Simulation summary

formula & system & functional & remark & site-averaged calcium effective coordination number & mean calcium bond length ⟨d⟩ [Å] & average atoms-in-molecules (AIM) charge on calcium [e] & mean per-bond change in bond vector at large distances from the dopants [Å] \\
\hline
wurtzite ZnO (10$\bar{1}$0) slab model (space group P63mc, 6 cation layers, no substrate) & 2×1 cell, bare, doped with 1 Ca for Zn per 34 Å² cell, dopants in the outermost cation layer & r2SCAN+rVV10 & not checked against measurements & 3.0 & 2.181 & 1.58 & 0.00 \\